Computed values

Crystal & Symmetry & Theory & Average high-frequency dielectric constant & Mean long-wavelength refractive index \\
\hline
Li4GeO4 & Cmcm & PBEsol & 2.995 & 1.731 \\